Calculated properties

According to DFT (r2SCAN), trigonal YScRuO$_{6}$ (No. 163) has a Curie temperature of 214 K, a T$_{MF}$ of 276 K, a T$_{CW}$ of 276 K and a magnon bandwidth of 98 meV.

At the DFT (r2SCAN) level, hexagonal Y$_{4}$C$_{2}$SeS (No. 187) shows an energy above hull (E$_{hull}$) of 22 meV atom⁻¹, an atomization energy per atom of 6.10 eV per atom and a volumetric mass density of 5.15 g cm⁻³.

According to r2SCAN shifted to the HSE06 gap, Zn2AuInS4 (I-42m) has a calculated absorption onset relative to the band gap of 0.04 eV, a direct-transition absorption onset at α = 10 × 10⁴ cm⁻¹ of 3.05 eV, a direct contribution to the absorption coefficient at 589 nm of 4.7 per μm and an ideal PCE at 0.5 μm absorber thickness (direct transitions only) of 28.5 %.

According to r2SCAN+rVV10, triclinic C$_{11}$H$_{11}$Fe$_{2}$NO$_{7}$S$_{2}$ (No. 2) has a calculated band gap E$_{g}$ of 2.46 eV.

At the DFT (r2SCAN) level, rhombohedral K$_{3}$VO$_{3}$Se (No. 161) shows a nearest-neighbour bond length d(V–O) of 1.69 Å, a nearest-neighbour bond length d(V–Se) of 2.39 Å and a nearest-neighbour bond length d(K–O) of 2.73 Å.

According to r2SCAN+U, Ba3NiRu2O9 (P63/mmc) has a stiffness coefficient c$_{11}$ of 212 GPa, a stiffness coefficient c$_{12}$ of 80.8 GPa, a stiffness coefficient c$_{13}$ of 71.8 GPa, a stiffness coefficient c$_{33}$ of 226 GPa and a stiffness coefficient c$_{44}$ of 47.8 GPa.

According to DFT (r2SCAN), hexagonal Ti$_{2}$TaZn$_{6}$ (No. 191) has a number of electrons in occupied 3d states per Ti atom of 3.2, a centroid of the occupied Ti 3d PDOS (E$_{F}$ = 0) of -1.44 eV, a number of electrons in occupied 5d states per Ta atom of 4.7, a centroid of the occupied Ta 5d PDOS (E$_{F}$ = 0) of -2.11 eV, a number of electrons in occupied 3d states per Zn atom of 9.9 and a centroid of the occupied Zn 3d PDOS (E$_{F}$ = 0) of -7.43 eV.

At the DFT (r2SCAN) level, cubic HfTiZn$_{4}$ (No. 216) shows a log-log slope of magnetic moment versus volume of 0.33 and a bulk modulus under hydrostatic loading of 120 GPa.

At the DFT (r2SCAN) level, tetragonal BaPtAuSn$_{2}$ (No. 129) shows a volumetric mass density of 10.1 g cm⁻³.

According to DFT (r2SCAN), orthorhombic ScPtSi (No. 62) has an EFG V$_{zz}$ (Sc) of 0.17 ×10²¹ V/m², an EFG asymmetry (Sc) of 0.97, an absolute value of the nuclear quadrupole coupling constant of scandium of 0.917 MHz, a highest Sc NQR frequency of 0.177 MHz, an EFG V$_{zz}$ (Si) of 2.59 ×10²¹ V/m² and an EFG asymmetry (Si) of 0.24.

According to r2SCAN+rVV10, rhombohedral KPdSb$_{2}$ (No. 160) has an E$_{form}$ of -0.45 eV per atom.

At the DFT (r2SCAN) level, orthorhombic BaCaPd$_{2}$In$_{4}$ (No. 38) shows a compression modulus of 53 GPa.

At the r2SCAN+rVV10 level, orthorhombic Y$_{5}$Si$_{2}$Te$_{2}$ (No. 64) shows a stiffness coefficient c$_{44}$ of 36.0 GPa, a stiffness coefficient c$_{55}$ of 40.7 GPa and a stiffness coefficient c$_{66}$ of 26.4 GPa.

According to DFT (r2SCAN), tetragonal Na$_{6}$BaO$_{4}$ (No. 137) has a calculated band gap E$_{g}$ of 2.18 eV.

According to DFT (r2SCAN), tetragonal La$_{2}$AgAl$_{3}$Ge$_{4}$ (No. 115) (remark: metallic, and in good metals electrons carry most of the heat) has a B/G of 3.42, a longitudinal speed of sound of 4.24 km s⁻¹, a shear sound velocity of 1.95 km s⁻¹, a mean sound speed of 2.19 km s⁻¹, a Debye characteristic temperature of 236 K and a minimum lattice thermal conductivity of 0.59 W/(m·K).

According to r2SCAN+rVV10, orthorhombic Tl$_{3}$AsSe$_{4}$ (No. 62) has a hole effective mass along the b axis of 0.43 m_e, an effective mass of holes in the a direction of 0.67 m_e and an effective mass of holes in the c direction of 1.5 m_e.

According to DFT (r2SCAN), cubic Ca$_{3}$Ag$_{4}$Al$_{4}$ (No. 217) has an EFG V$_{zz}$ (Al) of -0.72 ×10²¹ V/m², an EFG asymmetry (Al) of 0.00, an absolute value of the nuclear quadrupole coupling constant of aluminum of 2.56 MHz and a highest Al NQR frequency of 0.769 MHz.

According to hybrid DFT (HSE06), monoclinic Mg$_{2}$SbH (No. 11) has a calculated band gap E$_{g}$ of 2.22 eV.

At the GW (G0W0@r2SCAN) level, KTaO3 (Pm-3m) shows a calculated band gap E$_{g}$ of 3.90 eV. In the lab, it shows a band gap of 3.4 eV.

At the r2SCAN+rVV10 shifted to the HSE06 gap level, triclinic C$_{10}$H$_{10}$N$_{5}$O$_{6}$V (No. 2) shows a long-wavelength index of refraction of 1.78, an electronic part of the relative permittivity (ε$_{el}$) of 3.16, an optical constant n at 589 nm of 1.82, a Δn(λ → ∞) of 0.194, a birefringence at 589 nm of 0.216 and a constringence of 24.

According to r2SCAN+U, hexagonal KCoP$_{3}$O$_{9}$ (No. 188) has a number of electrons in occupied 2p states per O atom of 5.1 and an oxygen 2p band centre (filled states only, valence band top at zero) of -4.04 eV.

At the DFT (r2SCAN) level, orthorhombic La$_{3}$CuZn$_{2}$ (No. 65) shows a ⟨V$_{Bader}$⟩(La) of 25.1 Å^3, a ⟨V$_{Bader}$⟩(Cu) of 25.7 Å^3 and a ⟨V$_{Bader}$⟩(Zn) of 26.4 Å^3.

According to DFT (r2SCAN), Sc8CP3Te4 (R-3m) has a nearest-neighbour bond length d(Sc–C) of 2.42 Å, a nearest-neighbour bond length d(Sc–P) of 2.60 Å and a nearest-neighbour bond length d(Sc–Te) of 2.93 Å.

At the DFT (r2SCAN) level, tetragonal Hf$_{4}$Fe$_{3}$Cu (No. 123) shows a log-log slope of magnetic moment versus volume of 3.15 and a bulk modulus under hydrostatic loading of 142 GPa.